decomposition of surface-bound MoI₄ to surface-bound MoI₃ and I on Mo(110) with 14.3 coadsorbed Zn atoms per nm², periodic surface cell of 1.12 square nanometres by harmonic transition-state theory on r2SCAN+rVV10//rev-vdW-DF2 (remark: the same calculation in rev-vdW-DF2 missed its lab check on clean surfaces' barriers; may be too fast, as any rise to the separated fragments isn't counted) -> log10 kf(200 °C) in s⁻¹ 9.2, log10 kf(300 °C) in s⁻¹ 9.8, log10 kf(400 °C) in s⁻¹ 10.2, log10 of the probability of reaction per surface impingement from the gas at 300 °C 0.0
dissociation of adsorbed CHCCHCHCC into adsorbed CCCHCHCC and H on Rh(100) by harmonic transition-state theory on optB88-vdW//rev-vdW-DF2 (remark: the same calculation in rev-vdW-DF2 missed its lab check on barriers) -> log10 kf(200 °C) in s⁻¹ 5.4, log10 kf(300 °C) in s⁻¹ 6.8, log10 kf(400 °C) in s⁻¹ 7.8, base-10 logarithm of the per-site reverse rate constant in s⁻¹ at 300 °C and unit coverages 6.9
chd* → cyclo[CH₂CHCHCHCHCH]* + H* on Ru(0001) with 2.9 PF₃ nm⁻² preadsorbed, 1.02 nm² cell, chd: 1,3-cyclohexadiene by harmonic transition-state theory on r2SCAN+rVV10//rev-vdW-DF2 (remark: the same calculation in rev-vdW-DF2 missed its lab check on clean surfaces' barriers; may be too fast, as any rise to the separated fragments isn't counted) -> log10 kf(200 °C) in s⁻¹ 13.0, log10 kf(300 °C) in s⁻¹ 13.1, log10 kf(400 °C) in s⁻¹ 13.1
the reaction AlH2(acac)* → AlH2* + acac* on Ir(111), acac: acetylacetonate by harmonic transition-state theory on RPBE//rev-vdW-DF2 (remark: a bond is so stretched that an adsorbate may be little more than its pieces; the barrier may be far too high, as the path may not begin at the reactant's lowest pose) -> log10 kf(200 °C) in s⁻¹ -24.3, log10 kf(300 °C) in s⁻¹ -18.1, log10 kf(400 °C) in s⁻¹ -13.7, base-10 logarithm of the per-site reverse rate constant in s⁻¹ at 300 °C and unit coverages 2.9